{"compound": "(10-10) hexagonal HfMgN3Ta surface", "space_group": "P63mc, no. 186", "method": "DFT-r2SCAN", "work function [eV]": 3.12}
{"compound": "(001) monoclinic HfMoNb4Ti2 surface", "space_group": "C2/m, no. 12", "method": "DFT-r2SCAN", "work function [eV]": 4.11}